Simulation summary

formula, symmetry, case, theory, remark, result
Bi3SbTe6, P21/m, "Zr substituting for Bi (site 2 of 3), 1 in 12", r²SCAN, -, "lattice parameter a 13.12 Å; b lattice parameter 4.408 Å; unit cell dimension c 13.45 Å; ⟨dNN⟩ (dopant site, 6-fold coordination) 2.949 Å; volumetric strain based on volume per atom -0.564 %"
Zr-Ti-Pd compound ZrTiPd, I4mm, -, r²SCAN-L, -, density of states within about 0.4 eV of the Fermi energy 0.800 states/eV per atom
ordered Ba₀.₅Sr₀.₅Al₂S₂Se₂, C222, -, PET-OMAD-S+D3(BJ) (machine-learned potential), -, compression modulus 39 GPa
vanadium iridium cobalt silicide (V₂IrCoSi₂), Pm, "neutral vacant vanadium site (site 4 of 8), 48-atom host supercell", N12, -, computed widest gap in the density of states around EF 0.304 eV; computed energy of the lowest unoccupied state relative to the highest occupied state 0.000 eV
Co-Cu-Al compound CoCu₂Al, -, "(11-20) slab, thickness ≈ 8 Å", HSE, doubtful, workfunction 4.36 eV
indium aluminum antimonide (InAl₂Sb₃), Cc, "(010) face, 6.7-Å-thick slab", HISS+SOC, -, computed energy band gap 0.80 eV
nickel hydride (Ni₂H), P-3m1, "neutral vacant hydrogen site, supercell size: 27 atoms, chemical potential limit: Ni-rich", OFR2, doubtful: it includes the strain energy of another functional's geometry, formation enthalpy 0.26 eV
niobium oxide (Nb₄O₅), P4₂/nmc, "(001) face, 7.2-Å-thick slab", GGA-PBEsol, -, workfunction 4.09 eV